Simulation summary

Formula & Symmetry & Method & Result \\
\hline
Ti2Pt3AuAl14 & P4mm & r2SCAN & cell volume per atom 16.7 Å3/atom \\
NaSr23MnW7N32 & Cm & r²SCANh & net magnetic moment μ 0.00 μ_B/atom \\